Simulation summary

Calculations on a cluster of 2 tin atoms on a silanized, (101)-oriented α-cristobalite SiO2 substrate with 2.4 trimethylsilyloxy and 2.4 OH groups per square nanometre (lowest form found, unreacted with the surface) with PBEsol (remark: the same calculation in r2SCAN+rVV10 missed its lab check; may include a change of the surface itself; an atom lies within the surface; the program warned about an electronic state) yield a cluster binding energy per atom with respect to atoms in vacuum (> 0 if bound) of 1.56 eV.
With rev-vdW-DF2, we obtain for a 5-atom Pt cluster on monolayer 1T-PtSe2 (lowest form found, unreacted with the surface) (remark: the same calculation in r2SCAN+rVV10 missed its lab check; rests on an intact structure that is metastable against reacting with the surface; the program warned about an electronic state) a cluster binding energy per atom with respect to atoms in vacuum (> 0 if bound) of 4.15 eV.